{"compound": "a-InGaZnO4", "system": "O atom (neighbours Ga at 1.84 Å (which has 4 O), Zn at 2.00 Å (4 O), In at 2.09 Å (4 O); 2.84 Å from the defect) at an O vacancy (charge +1; the missing O was bonded to 2 In and 1 Ga; nearest metals In at 1.7 Å, Ga at 1.9 Å, In at 2.3 Å, Ga at 3.7 Å and Ga at 3.7 Å)", "method": "HSE06 on r2SCAN geometries", "remark": "a learned potential made the glass; this form is never the stable one in HSE06", "local s spin magnetization inside the PAW sphere [electrons]": 0.002, "atomic p spin population (PAW sphere) [electrons]": 0.041}